We ran r²SCAN+rVV10 on the etch step (*O)3Si(OSi(CH3)3) + HF(g) + H2O(g) → (*O)2SiF(OSi(CH3)3) + *OH + H2O(g) (HF breaking the Si-O back bond, with H2O as the proton's relay) on amorphous SiO2 with 2.1 OSiMe3 and 2.1 OH per nm² (at the Si that starts bonded to O at 1.59, O at 1.61, O at 1.65 and O at 1.65 Å, whose 1.61 Å bond breaks, 1.45 nm² cell) (remark: one patch of a glass that a learned potential made; one site of one small amorphous model; the saddle covers only part of the step) and found that its change in the cell's outward dipole (at the transition state, from the surface before the step) is 0.39 e Å.

When the etch step (*Si)2(*SiH)SiH + F2(g) → (*Si)(*SiH)SiHF + *SiF (F2 breaking the Si-Si back bond; doped with As; As in place of a subsurface Si, two bonds from the site) on Si(100)-2×1 with the dangling bond of every dimer atom saturated by one H (cell area 1.18 nm²) is calculated with r²SCAN+rVV10 (remark: for very heavy doping, and the dopant's effect is uncertain by about 0.1 eV), the change in the cell's outward dipole (after the step, with any gaseous product gone, from the surface before the step) is -0.15 e Å.

When the etch step (*Ge)2(*GeH)GeF + F2(g) → (*Ge)(*GeH)GeF2 + *GeF (F2 breaking the Ge-Ge back bond) on Ge(100)-2×1 with the dangling bond of every dimer atom saturated by one H (cell area 1.28 nm²) is calculated with r²SCAN+rVV10, the change in the cell's outward dipole (after the step, with any gaseous product gone, from the surface before the step) is -0.23 e Å.